Calculated properties

compound; space group; case; theory; remark; isotropic ⁸⁹Y hyperfine coupling a [MHz]; axial ⁸⁹Y hyperfine coupling b (A∥ = a + 2b) [MHz]
cubic O3Y2; No. 206; Zn_{Y} defect, charge -2, spin 1/2, on the Y site with 6 O at a mean 2.28 Å, about C1 symmetry, nucleus: Y with 6 O at 2.25 to 2.36 Å, 3.15 Å from the atom with the most spin; PBEsol on HSE06 geometries; "this charge is never the stable one; the isotropic part lacks core polarization"; -18.9; -2.03
monoclinic ZrO2; P21/c; Sc on Zr's site next to Y on Zr's site, charge -1, spin 1/2, about C1 symmetry, nucleus: Y with 7 O at 2.16 to 2.36 Å, part of the defect, 2.36 Å from the atom with the most spin; PBEsol on HSE06 geometries; "this charge is never the stable one; the isotropic part lacks core polarization"; 3.00; 0.06
alpha-Al2O3; -; Ga_{Al}–Y_{Al} pair, charge -1, spin 1/2, about C1 symmetry, nucleus: Y with 6 O at 2.03 to 2.34 Å, part of the defect, 2.75 Å from the atom with the most spin; DD-PBE0 on HSE06 geometries; "this charge is never the stable one; the isotropic part lacks core polarization"; -19.1; -2.04
HfO2; Pca21; Ta on Hf's site next to Y on Hf's site, charge -1, spin 1/2, about C1 symmetry, nucleus: Y with 7 O at 2.19 to 2.35 Å, part of the defect, 3.7 Å from the atom with the most spin; HSE06; "hardly checked against measurements for such a metal; the electron may be partly the host's own; the isotropic part lacks core polarization"; -0.18; -0.09
alpha-quartz GeO2; P3121; Y on Ge's site next to Y on Ge's site, charge -1, spin 1/2, about C1 symmetry, nucleus: Y with 6 O at 2.10 to 2.91 Å, part of the defect, 6.58 Å from the atom with the most spin; PBEsol on HSE06 geometries; "this charge is never the stable one; the isotropic part lacks core polarization"; 0.02; -0.01
wurtzite AlN; -; Si_{Al}–Y_{Al} pair, charge 0, spin 1/2, about C1 symmetry, nucleus: Y with 5 N at 2.15 to 2.92 Å, part of the defect, 2.96 Å from the atom with the most spin; PBEsol on HSE06 geometries; the isotropic part lacks core polarization; -26.1; -8.40
zircon-type HfO4Si; -; Ti_{Hf}–Y_{Hf} pair, charge 0, spin 1/2, about C1 symmetry, nucleus: Y with 8 O at 2.20 to 2.43 Å, part of the defect, 2.33 Å from the atom with the most spin; PBEsol on HSE06 geometries; the isotropic part lacks core polarization; 1.21; -0.58
HfO4Zr; No. 7; W_{Hf}–Y_{Zr} pair, polar orthorhombic phase, Hf and Zr in alternate (001) planes, charge -1, spin 1, about C1 symmetry, nucleus: Y with 8 O at 2.18 to 3.06 Å, part of the defect, 3.74 Å from the atom with the most spin; DD-PBE0 on HSE06 geometries; "hardly checked against measurements for such a metal; the isotropic part lacks core polarization"; -0.24; -0.10
O4SiZr; No. 141; Y_{Zr}–H_{i} pair, charge -1, spin 1/2, about C1 symmetry, nucleus: Y with 8 O at 2.22 to 2.50 Å, part of the defect, 3.74 Å from the atom with the most spin; HSE06; "hardly checked against measurements for such a metal; this charge is never the stable one; the isotropic part lacks core polarization"; 0.11; -0.07
hexagonal La2O3; -; Y_{La}–Vac_{O} pair, charge -1, spin 1/2, on the O site with 6 La at a mean 2.73 Å, about C1 symmetry, nucleus: Y with 6 O at 2.22 to 3.05 Å, part of the defect, 5.19 Å from the atom with the most spin; HSE06; "this charge is never the stable one; the defect's images may have set the spin's place; the isotropic part lacks core polarization"; -1.85; -0.99